First-principles data

With DFT (r2SCAN), we obtain for InFeIr₂ (space group No. 225) a calculated E_gap of 0.00 eV.

With Stillinger-Weber (force field), we obtain for ordered Cd₀.₈Zn₀.₂S₀.₂Te₀.₂Se₀.₆ (space group No. 5) (+1.6% uniaxial strain parallel to [010]) a mean atomic volume of 27.4 Å³/atom.

Calculations on Au3InSn2 (space group P6/mmm) with MACE-MPA-0 (machine-learned potential) (remark: doubtful: it relaxed to a cell whose proportions differ from the given one's by over 8%) yield a formation energy from the elements of -0.05 eV/atom.

With SOGGA11, we obtain for ordered Ca₃Sn₀.₅Si₀.₅O (space group No. 123) a compression modulus of 46 GPa.

With hybrid DFT (HSE06), we obtain for IrTi7 (space group Fm-3m) (remark: doubtful: it includes the strain energy of another functional's geometry) a formation energy from the elements of -0.10 eV/atom.

Calculations on Hf₂IrAl₅ (space group No. 12) with PET-OMat-S (machine-learned potential) yield a softest optical mode frequency at q = 0 (negative if unstable) of -89.02 cm-1.

Calculations on Ta2W3CrN6 (space group C2/m) with DFT (r2SCAN) yield a DOS near EF (about ±0.4 eV) of 0.386 states/eV per atom.

With hybrid DFT (HSE06), we obtain for Hf₂ZrNi₄As₄ (space group No. 121) a calculated minimum direct band gap of 1.163 eV and a directionally averaged hole effective mass (harmonic mean) of 0.333 m_e.

Calculations on ordered RbNaAuSb₀.₅P₀.₅ (space group No. 6) with DFT-PBEsol yield a mass density of 5.611 g/cm³, an average nearest-neighbour interatomic distance of 2.854 angstrom, an a-axis length of 5.837 angstrom, a b-axis length of 5.935 angstrom, a length of lattice vector c of 6.817 angstrom and a β (conventional cell) of 106.9 deg.

With DFT (r2SCAN), we obtain for AgAuCu₂In₈ (space group No. 139) a mass density of 8.389 g/cm³ and an average nearest-neighbour interatomic distance of 2.752 angstrom.

Calculations on PbSnGePAs (space group No. 1) with r2SCAN+rVV10 yield a DOS near EF (about ±0.2 eV) of 0.157 states/eV per atom.

Calculations on MnFeGe (space group No. 59) (+0.8% (001) biaxial strain) with hybrid DFT (HSE06) yield a calculated E_gap of 0.00 eV.